First-principles data

HgGeTe2, nanosheet / DFT (LDA) (remark: doubtful) / work function 5.20 eV
Ag4NCl in #187 / vdW-DF / calculated band gap 0.00 eV